According to DFT (r2SCAN), tetragonal ScSnY (space group P4/nmm, No. 129) has an imaginary part of the interband dielectric function at 3 eV of 7.8 and an imaginary part of the interband dielectric function at 5 eV of 9.6.
At the r2SCAN+U level, monoclinic Ca2CuO6W (space group P21/c, No. 14) shows a net magnetization of 0.0 μB per atom.